Calculated properties

gas-phase dissociative ionization e⁻ + Ti(NEtMe)2 → Ti(NEtMe)⁺ (rearranged) + NEtMe + 2 e⁻ by PBE0-D3(BJ)//ωB97X-D3(BJ) (remark: not checked against measurements) -> thermochemical threshold energy at 0 K 9.09 eV
gas-phase dissociative ionization e⁻ + AlMe3(OH2) → AlMe3⁺ + H2O + 2 e⁻ by ωB97M-V//ωB97X-D3(BJ) (remark: not checked against measurements) -> thermochemical threshold energy at 0 K 9.55 eV
gas-phase ion-pair dissociation e⁻ + COCl$_{2}$ → ClCO⁺ + Cl⁻ + e⁻ by ωB97M-V//ωB97X-D3(BJ) (remark: not checked against measurements) -> thermochemical threshold energy at 0 K 8.01 eV
the gas-phase dissociative ionization e⁻ + NbF3 → NbF2 + F⁺ + 2 e⁻ by CCSD(T)//ωB97X-D3(BJ) (remark: not checked against measurements; a ground state's spin is unsure) -> thermochemical threshold energy at 0 K 22.98 eV
dissociative (e,2e) reaction of gas-phase C$_{2}$HCl$_{3}$ leading to neutral CCl$_{2}$CCl and the H⁺ ion, parent molecule: trichloroethylene by ωB97M-V//ωB97X-D3(BJ) -> thermochemical threshold energy at 0 K 18.18 eV
gas-phase ion-pair formation e⁻ + SiH2(vinyl) → SiH(vinyl)⁺ + H⁻ + e⁻ by r2SCAN-D4//ωB97X-D3(BJ) (remark: not checked against measurements) -> thermochemical threshold energy at 0 K 10.40 eV
gas-phase dissociative electron attachment e⁻ + CuCp(PF3) → Cu(PF3) + Cp⁻ by r2SCAN-D4//ωB97X-D3(BJ) (remark: not checked against measurements) -> thermochemical threshold energy at 0 K 2.24 eV
the gas-phase dissociative electron attachment e⁻ + Ni(CO)4 → Ni(CO)3⁻ + CO by CCSD(T)//ωB97X-D3(BJ) (remark: not checked against measurements) -> thermochemical threshold energy at 0 K 0.24 eV
gas-phase ion-pair formation e⁻ + Rh(EtCp)(CO)2 → Rh(EtCp)(CO)⁻ + CO⁺ + e⁻ by B2GP-PLYP-D3(BJ)//ωB97X-D3(BJ) (remark: not checked against measurements) -> thermochemical threshold energy at 0 K 14.95 eV
CrO$_{2}$⁻ formation through loss of neutral OH in DEA to gaseous CrO$_{2}$(OH) by PBE0-D3(BJ)//ωB97X-D3(BJ) (remark: not checked against measurements; the double hybrid and the other functionals disagree) -> thermochemical threshold energy at 0 K 1.32 eV
the gas-phase dissociative electron attachment e⁻ + TaF2Cl3 → TaF2Cl2⁻ + Cl by ωB97M-V//ωB97X-D3(BJ) (remark: not checked against measurements) -> thermochemical threshold energy at 0 K 1.91 eV
the gas-phase dissociative ionization e⁻ + NBr3 → NBr2 + Br⁺ + 2 e⁻ by PBE0-D3(BJ)//ωB97X-D3(BJ) (remark: not checked against measurements) -> thermochemical threshold energy at 0 K 12.83 eV
the gas-phase dissociative ionization e⁻ + Mg(O2CH)2 → Mg(O2CH)⁺ + O2CH + 2 e⁻ by CCSD(T)//ωB97X-D3(BJ) (remark: not checked against measurements) -> thermochemical threshold energy at 0 K 12.74 eV
gas-phase dissociative electron attachment e⁻ + Sn(OMe) → Sn⁻ + OCH3 by CCSD(T)//ωB97X-D3(BJ) (remark: not checked against measurements) -> thermochemical threshold energy at 0 K 1.94 eV
gas-phase ion-pair formation e⁻ + 4-MeOC6H4NH2 → C6H6N⁺ (SMILES Nc1cc[c]cc1) + OCH3⁻ + e⁻, parent molecule: 4-methoxyaniline by B2GP-PLYP-D3(BJ)//ωB97X-D3(BJ) (remark: not checked against measurements) -> thermochemical threshold energy at 0 K 10.45 eV
dissociative ionization of gaseous ZnCl(NSi$_{2}$H$_{6}$) to ZnCl⁺ + NSi$_{2}$H$_{6}$ + 2e⁻ by electron impact by CCSD(T)//ωB97X-D3(BJ) (remark: not checked against measurements) -> thermochemical threshold energy at 0 K 13.01 eV
dissociative attachment of an electron to an isolated BH$_{3}$(AsH$_{3}$) molecule to give atomic hydrogen and the rearranged anion BH$_{2}$(AsH$_{3}$)⁻ by CCSD(T)//ωB97X-D3(BJ) (remark: not checked against measurements) -> thermochemical threshold energy at 0 K 0.55 eV
the gas-phase ion-pair formation e⁻ + GeClBr2 → GeClBr⁺ + Br⁻ + e⁻ by PBE0-D3(BJ)//ωB97X-D3(BJ) (remark: not checked against measurements) -> thermochemical threshold energy at 0 K 8.07 eV
gas-phase dissociative electron attachment e⁻ + AlMeI2 → AlMeI⁻ + I by r2SCAN-D4//ωB97X-D3(BJ) (remark: not checked against measurements) -> thermochemical threshold energy at 0 K 1.89 eV
gas-phase dissociative electron attachment e⁻ + GaMeEt → GaMe + C2H5⁻ by ωB97M-V//ωB97X-D3(BJ) (remark: not checked against measurements) -> thermochemical threshold energy at 0 K 1.40 eV
the gas-phase dissociative ionization e⁻ + CoHCl2 → CoHCl + Cl⁺ + 2 e⁻ by CCSD(T)//ωB97X-D3(BJ) (remark: not checked against measurements; spin-contaminated) -> thermochemical threshold energy at 0 K 15.71 eV
the gas-phase dissociative electron attachment e⁻ + PtF2 → PtF⁻ + F by CCSD(T)//ωB97X-D3(BJ) (remark: not checked against measurements) -> thermochemical threshold energy at 0 K 2.09 eV
gas-phase ion-pair dissociation e⁻ + TiHF → TiH⁺ + F⁻ + e⁻ by ωB97M-V//ωB97X-D3(BJ) (remark: not checked against measurements) -> thermochemical threshold energy at 0 K 9.49 eV
gas-phase dissociative electron attachment e⁻ + Ti(NMe2)2(OH)2 → Ti(NMe2)(OH)2 + NMe2⁻ by PBE0-D3(BJ)//ωB97X-D3(BJ) (remark: not checked against measurements) -> thermochemical threshold energy at 0 K 2.56 eV